{"formula": "half-Heusler ZrCoSb", "sg": "F-43m", "xc": "PET-OMat-S (machine-learned potential)", "formation enthalpy [eV atom⁻¹]": -0.76}